At the DFT-PBEsol level, CaGe2 (space group P-3m1) shows a density of states within about 0.4 eV of the Fermi level of 0.231 states/eV per atom.
At the DFT-PBEsol level, CaAg8Zn4 (space group C2/m) shows a density of states within about 0.4 eV of the Fermi level of 0.342 states/eV per atom.
According to hybrid DFT (HSE06), Br substituting for Se (Br_Se) in Hf4SnC2Se (space group P-6m2) (1/4 substitution) has a density of states within about 0.4 eV of the Fermi level of 0.250 states/eV per atom.
At the rVV10 level, a neutral Te vacancy defect (Vac_Te) in Zr3Te2 (space group I4/mmm) (25-atom supercell) shows a density of states within about 0.4 eV of the Fermi level of 0.869 states/eV per atom.
According to DFT (r2SCAN), Sr4Ca4La8In15Sn (space group R3m) has a density of states within about 0.4 eV of the Fermi level of 0.607 states/eV per atom.
According to r2SCAN+SOC, Zr2AuC (space group P6_3/mmc) has a density of states within about 0.4 eV of the Fermi level of 0.650 states/eV per atom.
According to DFT (r2SCAN), MoCo2Al (space group P4/mmm) has a density of states within about 0.4 eV of the Fermi level of 0.513 states/eV per atom.
At the r2SCAN+D3(BJ) level, 2H-niobium diselenide (remark: doubtful: a reported test of magnetic order or of stability may not show what is said of it) shows a density of states within about 0.4 eV of the Fermi level of 0.713 states/eV per atom.
At the DFT-PBEsol level, W2TiMoTe8 (space group P-6m2) shows a density of states within about 0.4 eV of the Fermi level of 0.292 states/eV per atom.
According to optB88-vdW, Sn substituting for Ni in KNa2NiO2 (space group I4/mmm) (1 in 5) has a density of states within about 0.4 eV of the Fermi level of 0.454 states/eV per atom, a spin polarisation near the Fermi level of -77.79 %, a net spin moment of the cell of 3.822 μB and a largest spin moment on one atom of 0.756 μB.
At the vdW-DF3-opt2 level, Mg substituting for Zr (Mg_Zr) in dizirconium silicide (space group I4/mcm) (1/16 substitution) shows a density of states within about 0.4 eV of the Fermi level of 0.683 states/eV per atom.
At the r2SCAN+SOC level, a neutral Cu-on-Ti antisite defect (Cu_Ti) in HfTiCu2Ge4 (space group P4mm) (32-atom supercell) shows a density of states within about 0.4 eV of the Fermi level of 0.361 states/eV per atom.